We ran r2SCAN, by a search for non-collinear orders on Mn3Al2Ge (Cmmm) and found that its net magnetic moment (non-collinear calculation) is 0.00 μB per formula unit.

We ran r2SCAN, by a search for non-collinear orders on CoZn3 (P63/mmc) and found that its net magnetic moment (non-collinear calculation) is 0.00 μB per formula unit.

We ran r2SCAN, by a search for non-collinear orders on MnIr5 (C2/m) and found that its net magnetic moment (non-collinear calculation) is 0.00 μB per formula unit.